1. Al3 Os2 in I4/mmm, #139, interstitial Os (Os_i), lowest-energy non-dumbbell interstitial found, in an open site: PBEsol + dilute-defect thermodynamics (remark: not checked against measurements; uses lower magnetic states in which it wasn't relaxed) apparent activation energy of defect formation at 300 °C in the perfectly stoichiometric compound 6.88 eV, E_f^eff (300 °C, 0.2 at.% excess Al) 7.69 eV, E_f^eff (300 °C, 0.2 at.% excess Os) 6.06 eV
2. tetragonal (P42/nmc) ZrO2 with Y on 6.25% of the cation sites, Ge on 3.12% of the cation sites and compensating vacancies on 1.56% of the O sites, stress-free, one quasi-random Zr29Y2GeO63 cell: LDA (remark: the same calculation in r2SCAN+rVV10 missed its lab check) mean static dielectric constant at fixed strain 32.4, smallest eigenvalue of the static εr tensor at zero strain change 24.0, intermediate principal static dielectric constant (strain-clamped) 34.5, largest eigenvalue of the static dielectric tensor at fixed strain 38.7
3. the fifth transition state in the aqueous cleavage of the Si-N bond of Si(NH2)3-NHSiH3 (a cluster model of silicon nitride) by two HF, 3 further explicit waters, etchant at 1 mol/L, its parts already together, associative path; at this point: H transfer: ωB97M-V/SMD//B3LYP-D4 Wiberg bond index (WBI) for the Si-N bond to the departing group 0.46, IAO charge on the central Si atom 1.80 e, IAO atomic charge on the departing N atom -0.93 e
4. the reaction CH3CH(CH)NC(CH3)NCH(CH2)CH3* + O* → CH3CH(CH)NC(CH3)NCH(CH)CH3* + OH* on Co(0001): rev-vdW-DF2 (remark: this method missed its lab check; the barrier may be far too high, as the path may not begin at the reactant's lowest pose) ΔE‡ from the separately adsorbed reactants 1.30 eV
5. rock-salt-structured MgO with Mg-site Be substitution (1 in 16 f.u.), -2% biaxial strain in the (001) film plane, Cm symmetry, axes of the pseudocubic cell with a ≤ b: PBEsol on r²SCAN+rVV10 geometries (remark: not checked against measurements) average Born effective charge of O along the a axis -1.95 e, mean Born charge of oxygen in the b direction -1.95 e, mean O Born charge Z* parallel to the c axis -1.97 e
6. ferroelectric orthorhombic ZrO2, Cl on the O site (Cl_O), at the 4a Wyckoff position with 3 Zr + 1 O neighbours, average distance 2.23 Å: r²SCAN (remark: this charge state isn't settled) Q_Bader(Cl), q = -3 -0.72 e
7. Ga1 In1 O4 Zn1 in P2/m, #10, Ga-on-Zn antisite (Ga_Zn), ordered-cation model, ground-state structure for each q: HSE06 (remark: not checked against measurements) min eig(Pij), elastic dipole tensor, q = +1, EF − E_VBM = 0 (positive for expansion) -3.3 eV, median eigenvalue of Pij for q = +1 and EF = Ev (positive = lattice expansion) -2.4 eV, largest elastic dipole eigenvalue at charge +1, Fermi energy at the valence-band maximum (positive if the lattice expands) 3.2 eV
8. S substituting for Sc at the coincidence interface of Al3Sc(111) with N-terminated TiN(111), area per solute 0.87 nm², supercell with 1:4 surface cells, rotation angle 0°, in-plane strains in TiN of -3.4% and -3.4%: r²SCAN (remark: this method missed its lab check; an idealized interface, with no sites tried inside the TiN; the conductor would break within itself first) ΔW_sep per solute atom (Rice-Wang), solute on the Al3Sc fracture surface, negative for embrittlement -1.17 eV, ΔW_sep (solute on the Al3Sc fracture surface) -0.22 J/m²
9. Mo(CO)6 adsorbed on hydroxylated monoclinic HfO2(-111), with 2.3 terminal OH, 2.3 bridging OH and 2.3 H2O per nm², adsorbed as the whole molecule, 0.76 per square nanometre: r²SCAN+rVV10 shortest bond from adsorbate O to surface Hf 2.58 angstrom, minimum H-bond length, surface O-H···O (H···acceptor distance) 2.24 angstrom, largest change in d(Mo–C) from the free to the adsorbed molecule -0.025 angstrom
10. amorphous mixed oxide of indium, gallium and zinc in the atomic proportions 3:1:1, Zn atom (with a share of the trapped electrons; neighbours O at 1.97, 1.98 and 2.12 Å; nearest metal Ga at 2.33 Å; 3.91 Å from the defect) at interstitial H (charge -1; as a hydroxyl; nearest metals In at 2.6 Å, In at 2.6 Å, In at 3.2 Å, Ga at 3.3 Å and Zn at 3.7 Å): r²SCAN (remark: a learned potential made the glass; metals trap two of the electrons, and in HSE06 such forms are almost never as stable as charge +1) increase in s-electron count within the atomic sphere relative to the same atom without the defect 0.08
11. 3C-SiC (F-43m) with Al on 0.926% of the Si sites (4.5×10²⁰ cm⁻³), periodic array of neutral dopants, at the undoped r2SCAN lattice: r²SCAN (remark: the same calculation in HSE06 missed its lab check) SOC-induced change in optical effective mass (undoped host, rigid bands, same hole concentration) 2 %
12. bare Rh(111) slab, N atom (bonded to 2 C and Zr) of intact adsorbed Zr(NMe2)4, surface coverage 1.01 nm⁻²: r²SCAN on r²SCAN+rVV10 geometries atoms-in-molecules (AIM) charge on N in the ground state -1.28 e
13. electron-impact cracking of GaCl2Br gas to GaCl2⁺ + Br + 2e⁻: CCSD(T)//ωB97X-D3(BJ) (remark: not checked against measurements) reaction threshold energy from thermochemistry at 0 K 11.70 eV
14. Cr-doped tetragonal (P42/nmc) ZrO2 with Cr on 6.25% of cation sites and compensating vacancies on 1.56% of O sites, no applied stress, one SQS realization with cell contents Zr30Cr2O63: HSE06 on r²SCAN+rVV10 geometries (remark: the same calculation in r2SCAN+rVV10 missed its lab check) relative energy with respect to the ferroelectric Pca2_1 phase 25.8 meV per formula unit
15. (101) facet of anatase TiO2, fluorinated with 10.3 F per nm², reaction Ti(CH3)2* + F* + Al(CH3)3(g) → Ti(CH3)3* + AlF(CH3)2(g) at a top Ti atom (originally bonded to 4 O and 2 F), 1.16 nm² surface cell: r²SCAN+rVV10 (remark: not checked against measurements; a state may be metastable) reaction energy of the ligand uptake step 1.69 eV
16. Mo substituted at the Ta position in non-crystalline Ta50Si20N30, arithmetic mean over sites: RPBE on r²SCAN geometries (remark: not checked against measurements; a learned potential made the glass; sites were chosen for an easy hop of the host's atom) energy gained on bringing a Ta vacancy from far away to a neighbouring site -0.15 eV